[HSE06 on r²SCAN geometries] InGaZnO4 in a low-density amorphous state at 5.53 g/cm³, O atom (bonded to 2 Ga and 1 Zn; 2.97 Å from the defect) at an O vacancy (charge 0; the missing O was bonded to 1 In, 2 Ga and 1 Zn; nearest metals Ga at 1.7 Å, Zn at 1.8 Å, In at 2.4 Å, Ga at 2.5 Å and Ga at 3.4 Å) (remark: such values missed their lab check; a learned potential made the glass): nuclear quadrupole coupling constant C_Q of ¹⁷O = 5.97 MHz